According to r2SCAN, F-site N in calcium difluoride [Fm-3m, No. 225] has a nearest-neighbor N-F distance (charge state +3) of 1.39 Å, an off-center distance of the N dopant, charge state +3 of 0.17 Å, a nearest-neighbor N-F distance (charge state +2) of 1.50 Å, an off-center distance of the N dopant, charge state +2 of 0.38 Å, a nearest-neighbor N-F distance (charge state +1) of 1.49 Å and an off-center distance of the N dopant, charge state +1 of 1.03 Å. According to HSE06, a N interstitial in α-aluminium trifluoride [R-3c, No. 167] has a nearest-neighbor N-F distance (charge state +1) of 1.39 Å, a nearest-neighbor N-F distance (charge state 0) of 1.35 Å and a nearest-neighbor N-F distance (charge state -1) of 1.46 Å. According to HSE06, N on F's site in rutile MgF2 [P42/mnm] has a nearest-neighbor N-F distance (charge state +3) of 1.33 Å, an off-center distance of the N dopant, charge state +3 of 1.64 Å, a nearest-neighbor N-F distance (charge state +2) of 1.46 Å, an off-center distance of the N dopant, charge state +2 of 1.58 Å, a nearest-neighbor N-F distance (charge state +1) of 1.49 Å and an off-center distance of the N dopant, charge state +1 of 0.72 Å.